First-principles data

AgCuAs2S2 (Pmn21), -0.5% biaxial strain in the (001) plane
functional: DFT-LDA
D(E) averaged from about 0.4 eV below to about 0.4 eV above E$_F$: 0.083 states/eV per atom

Fe$_4$C (No. 221), spin-paired calculation
functional: rSCAN
D(E) averaged from about 0.4 eV below to about 0.4 eV above E$_F$: 1.810 states/eV per atom

NbHf$_3$O$_8$ (No. 38)
functional: SCAN
remark: doubtful: a missing or small moment may come from starting with too little spin, or none
D(E) averaged from about 0.4 eV below to about 0.4 eV above E$_F$: 0.336 states/eV per atom

SnVSe$_4$ (No. 10), uniaxial [010] strain of -4.5%
functional: rVV10
D(E) averaged from about 0.4 eV below to about 0.4 eV above E$_F$: 0.528 states/eV per atom
largest local spin magnetic moment μ$_{spin}$: 0.886 μ_B
uniaxial stress (tension positive): -3.629 GPa

antimony (No. 123)
functional: SCAN
D(E) averaged from about 0.4 eV below to about 0.4 eV above E$_F$: 0.507 states/eV per atom

Mo$_4$VSi$_{10}$ (No. 139), 2.5 GPa
functional: DFT-LDA
D(E) averaged from about 0.4 eV below to about 0.4 eV above E$_F$: 0.205 states/eV per atom

Nb$_3$Ta$_2$TiN$_6$ (No. 8), under +6.75% shear between [001] and [010]
functional: LAK
D(E) averaged from about 0.4 eV below to about 0.4 eV above E$_F$: 0.332 states/eV per atom

Ga$_8$Ru$_4$Gd (No. 139), under biaxial strain of +3% in the (001) plane
functional: LDA (VWN)
D(E) averaged from about 0.4 eV below to about 0.4 eV above E$_F$: 0.823 states/eV per atom
spin polarisation in the vicinity of the Fermi level: -4.82 %
largest local spin magnetic moment μ$_{spin}$: 6.916 μ_B

Al$_4$Fe$_2$Be$_5$ (No. 12), under biaxial strain of -2.4% in the (001) plane
functional: WC
D(E) averaged from about 0.4 eV below to about 0.4 eV above E$_F$: 0.371 states/eV per atom

Cr2AgTe4 (Fd-3m)
functional: GGA-PBEsol
D(E) averaged from about 0.4 eV below to about 0.4 eV above E$_F$: 0.326 states/eV per atom
spin polarisation in the vicinity of the Fermi level: 37.93 %
largest local spin magnetic moment μ$_{spin}$: 2.896 μ_B

Sn$_2$WHfO$_8$ (No. 47)
functional: GGA-PBE
D(E) averaged from about 0.4 eV below to about 0.4 eV above E$_F$: 0.298 states/eV per atom

HgMgTe$_{10}$ (No. 12)
functional: PBE+SOC
D(E) averaged from about 0.4 eV below to about 0.4 eV above E$_F$: 0.328 states/eV per atom

WSeTe (No. 6)
functional: optB88-vdW
D(E) averaged from about 0.4 eV below to about 0.4 eV above E$_F$: 0.282 states/eV per atom

MnFe2Pd4Pt5 (Pmm2), -1% uniaxial strain along [010]
functional: GGA-PBEsol
D(E) averaged from about 0.4 eV below to about 0.4 eV above E$_F$: 0.936 states/eV per atom
spin polarisation in the vicinity of the Fermi level: -21.36 %
largest local spin magnetic moment μ$_{spin}$: 3.715 μ_B
E$_{strain}$: 0.796 meV atom⁻¹
uniaxial stress (tension positive): -1.646 GPa

TiWO$_4$ (No. 31), 4 GPa
functional: GGA-PBEsol
D(E) averaged from about 0.4 eV below to about 0.4 eV above E$_F$: 0.421 states/eV per atom

Hf$_3$CN$_2$ (No. 164), constrained to the Ti$_3$CN$_2$ lattice
functional: GGA-PBEsol
D(E) averaged from about 0.4 eV below to about 0.4 eV above E$_F$: 0.206 states/eV per atom

La5Ge3 (P63/mcm)
functional: GGA-PBEsol
D(E) averaged from about 0.4 eV below to about 0.4 eV above E$_F$: 0.999 states/eV per atom

NbZr$_2$HfO$_8$ (No. 25)
functional: GGA-PBE
remark: doubtful
D(E) averaged from about 0.4 eV below to about 0.4 eV above E$_F$: 0.260 states/eV per atom

MoWTa$_2$Se$_8$ (No. 156), uniaxial [11$\bar{2}$0] strain of +1.5%, laterally clamped
functional: PBE+D3(BJ)
D(E) averaged from about 0.4 eV below to about 0.4 eV above E$_F$: 0.351 states/eV per atom
E$_{strain}$: 2.217 meV atom⁻¹
uniaxial stress (tension positive): 2.451 GPa

AlIn$_5$N$_3$Sb$_3$ (No. 6), constrained to the Ga$_5$AlN$_3$Sb$_3$ lattice
functional: r2SCAN meta-GGA
D(E) averaged from about 0.4 eV below to about 0.4 eV above E$_F$: 0.209 states/eV per atom

LuAu3Al7 (R-3c)
functional: GGA-PBE
D(E) averaged from about 0.4 eV below to about 0.4 eV above E$_F$: 0.198 states/eV per atom

Ta$_2$TiHfSi$_8$ (No. 6), -3.6% (001) biaxial strain, out-of-plane dimension fixed
functional: GGA-PBEsol
D(E) averaged from about 0.4 eV below to about 0.4 eV above E$_F$: 0.382 states/eV per atom

InCuI$_4$ (No. 166), under biaxial strain of -3% in the (0001) plane
functional: PBE+D3(BJ)
D(E) averaged from about 0.4 eV below to about 0.4 eV above E$_F$: 0.722 states/eV per atom
E$_{strain}$: 9.676 meV atom⁻¹
mean biaxial stress (tension positive): -1.800 GPa

GeSi6C6Sn (R3m), +2% uniaxial strain along [11-20], other dimensions held
functional: GGA-PBE
D(E) averaged from about 0.4 eV below to about 0.4 eV above E$_F$: 0.120 states/eV per atom
E$_{strain}$: 4.341 meV atom⁻¹
uniaxial stress (tension positive): 5.689 GPa